DFT results

[r²SCAN] ordered Hf₀.₂Zr₀.₈ (Immm), biaxially strained by -2% in the (010) plane: lattice constant a = 3.071 Å, lattice constant b = 5.143 Å, lattice constant c = 14.12 Å, density = 8.092 g/cm³, mean distance to the nearest neighbour = 2.929 Å, shortest distance from Zr to its first shell of neighbours = 2.841 Å